Simulation summary

The 119Sn Mössbauer spectrum of CaAgSn2 (space group P4/mmm) was studied in DFT (r2SCAN), where its Sn IS vs. CaSnO3 or SnO2 equals 2.38 mm/s, its quadrupole splitting (QS) at the Sn site equals -1.29 mm/s, its EFG Vzz (Sn) equals 15.1 ×10²¹ V/m² and its asymmetry parameter of the electric field gradient at Sn equals 0.47. The 119Sn Mössbauer effect in SnInLa2 (space group #74) was studied in DFT (r2SCAN), where its Sn IS vs. CaSnO3 or SnO2 equals 1.95 mm/s, its quadrupole splitting (QS) at the Sn site equals 1.25 mm/s, its EFG Vzz (Sn) equals -14.4 ×10²¹ V/m² and its asymmetry parameter of the electric field gradient at Sn equals 0.50. Within r2SCAN+rVV10, the 119Sn Mössbauer effect in Cs2SnN6H12 (space group #147) is found to have a Sn IS vs. CaSnO3 or SnO2 of 0.39 mm/s, a quadrupole splitting (QS) at the Sn site of 0.10 mm/s, an EFG Vzz (Sn) of -1.15 ×10²¹ V/m² and an asymmetry parameter of the electric field gradient at Sn of 0.00. Within DFT (r2SCAN), the 119Sn Mössbauer spectrum of Mn2SnO4 (space group Pbam) is found to have a Sn IS vs. CaSnO3 or SnO2 of 0.24 mm/s, a quadrupole splitting (QS) at the Sn site of -0.65 mm/s, an EFG Vzz (Sn) of 7.36 ×10²¹ V/m² and an asymmetry parameter of the electric field gradient at Sn of 0.66. The 119Sn Mössbauer spectrum of Ag6Ga8Sn (space group R-3) was studied in DFT (r2SCAN), where its Sn IS vs. CaSnO3 or SnO2 equals 2.76 mm/s, its quadrupole splitting (QS) at the Sn site equals -1.43 mm/s, its EFG Vzz (Sn) equals 17.2 ×10²¹ V/m² and its asymmetry parameter of the electric field gradient at Sn equals 0.00. Within DFT (r2SCAN), the 119Sn Mössbauer spectrum of Pd8SnSb2 (space group Cm) is found to have a Sn IS vs. CaSnO3 or SnO2 of 1.61 mm/s, a quadrupole splitting (QS) at the Sn site of -0.35 mm/s, an EFG Vzz (Sn) of 3.83 ×10²¹ V/m² and an asymmetry parameter of the electric field gradient at Sn of 0.86. Within DFT (r2SCAN), the 119Sn Mössbauer effect in SnZr (space group #62) is found to have a Sn IS vs. CaSnO3 or SnO2 of 1.75 mm/s, a quadrupole splitting (QS) at the Sn site of -0.79 mm/s, an EFG Vzz (Sn) of 8.56 ×10²¹ V/m² and an asymmetry parameter of the electric field gradient at Sn of 0.85. Within DFT (r2SCAN), the 119Sn Mössbauer effect in SnMgLa2N (space group #123) is found to have a Sn IS vs. CaSnO3 or SnO2 of 1.86 mm/s, a quadrupole splitting (QS) at the Sn site of 0.96 mm/s, an EFG Vzz (Sn) of -11.6 ×10²¹ V/m² and an asymmetry parameter of the electric field gradient at Sn of 0.00. Within DFT (r2SCAN), the 119Sn Mössbauer effect in SnZnKRb (space group #11) is found to have a Sn IS vs. CaSnO3 or SnO2 of 1.98 mm/s, a quadrupole splitting (QS) at the Sn site of 0.19 mm/s, an EFG Vzz (Sn) of -1.98 ×10²¹ V/m² and an asymmetry parameter of the electric field gradient at Sn of 0.95. Within DFT (r2SCAN), the 119Sn Mössbauer effect in Sn2La6Ge (space group #38) is found to have a Sn IS vs. CaSnO3 or SnO2 of 1.87 mm/s, a quadrupole splitting (QS) at the Sn site of -0.34 mm/s, an EFG Vzz (Sn) of 3.60 ×10²¹ V/m² and an asymmetry parameter of the electric field gradient at Sn of 0.94. The 119Sn Mössbauer spectrum of Nb6VSn (space group Cmmm) was studied in DFT (r2SCAN), where its Sn IS vs. CaSnO3 or SnO2 equals 1.44 mm/s, its quadrupole splitting (QS) at the Sn site equals 0.68 mm/s, its EFG Vzz (Sn) equals -8.17 ×10²¹ V/m² and its asymmetry parameter of the electric field gradient at Sn equals 0.17. Within DFT (r2SCAN), the 119Sn Mössbauer effect in Sn2In3Ag (space group #65) is found to have a Sn IS vs. CaSnO3 or SnO2 of 2.72 mm/s, a quadrupole splitting (QS) at the Sn site of 0.45 mm/s, an EFG Vzz (Sn) of -5.43 ×10²¹ V/m² and an asymmetry parameter of the electric field gradient at Sn of 0.08.